TaAsSe [P4/nmm] by mBEEF => average volume per atom 18.1 Å3/atom